First-principles data

monoclinic Cs2 O4 Rb1 Ru1 [C2] was studied in r2SCAN, where its V/N equals 23 Å³/atom. tetragonal Mg1 Pd1 Sn2 Sr1 [P4/nmm] was studied in r2SCAN, where its N(EF) equals 0.39 per eV per atom. C18H13Br [P-1] was studied in r2SCAN+rVV10, where its B/G equals 2.63, its compressional wave velocity equals 3.23 km/s, its speed of sound (transverse waves) equals 1.62 km/s, its average acoustic velocity equals 1.82 km/s, its θ_Debye equals 250 K and its minimum lattice thermal conductivity equals 0.76 W/(m·K). trigonal Mg1 N6 Re2 Sr3 [P-3m1] was studied in r2SCAN with spin–orbit coupling, where its valence-band spin-splitting energy equals 0.00 meV, its valence-band spin-splitting coefficient α equals 0.00 eV Å, its CB spin splitting equals 0.00 meV and its SOC-induced spin-splitting parameter α (conduction band) equals 0.00 eV Å. monoclinic As1 Cs3 Te3 [C2/m] was studied in r2SCAN+rVV10, where its number of electrons in occupied 5s states per Te atom equals 1.8, its Te 5s-band center vs. VBM (occupied states) equals -9.91 eV, its number of electrons in occupied 5p states per Te atom equals 4.8 and its Te 5p-band center vs. VBM (occupied states) equals -1.30 eV. W2Cr3Ge [R-3m] was studied in r2SCAN, where its number of electrons in occupied 4p states per Ge atom equals 3.0 and its normalized first moment of the occupied Ge 4p projected density of states about EF equals -4.97 eV. orthorhombic Ag1 Pd1 Sc1 [Cmcm] was studied in r2SCAN, where its Sc 3d partial density of states at the Fermi level per eV per Sc atom equals 0.81, its Pd 4d partial density of states at the Fermi level per eV per Pd atom equals 0.11 and its Ag 4d partial density of states at the Fermi level per eV per Ag atom equals 0.039. Within r2SCAN, orthorhombic Ca1 Mn1 S3 Sr1 [Pnma] is found to have a Ca NQCC (absolute value) of 0.812 MHz, a highest Ca NQR frequency of 0.162 MHz, an electric field gradient Vzz at Mn of -0.54 ×10²¹ V/m², a (Vxx − Vyy)/Vzz at the Mn site of 0.86, a Mn NQCC (absolute value) of 4.34 MHz and a highest Mn NQR frequency of 1.17 MHz.